[DFT-PBEsol] intermetallic Co2PdNi3 (P3m1), -1.5% biaxial strain in the (0001) plane: magnetic moment per atom = 0.9 μB per atom
[DFT-PBE] magnesium copper oxide MgCu3O4 (P-43m), at 4 GPa: magnetic moment per atom = 0.3 μB per atom
[DFT-PBEsol] intermetallic LuNiBi (F-43m), on the lattice of LuNiSb: magnetic moment per atom = 0.0 μB per atom
[DFT-PBE] β-FeB (Pnma), -1.5% biaxial strain in the (001) plane: magnetic moment per atom = 0.6 μB per atom; vs observed: unstrained FeB (Pnma): saturation moment per atom = 0.56 μB (extrapolated to 0 K)
[DFT-PBEsol] intermetallic Cr3Fe3GaBi (Pm), -1.5% uniaxial strain along [100] (remark: doubtful): magnetic moment per atom = 0.8 μB per atom
[DFT-PBEsol] yttrium manganese cobalt oxide Y2MnCoO6 (P-6m2), -1% biaxial strain in the (11-20) plane (remark: not the ground state; doubtful: the cells may differ in a second way, such as a distortion that only some of them made, so their differences needn't come from the stated change): magnetic moment per atom = 0.6 μB per atom
[DFT-PBEsol] TiTa8AlC6 (P-6m2), +2.4% biaxial strain in the (0001) plane, other dimensions held: magnetic moment per atom = 0.0 μB per atom
[PBE+U] ordered Ba0.5Ca0.5VO3 (Cmcm): magnetic moment per atom = 0.0 μB per atom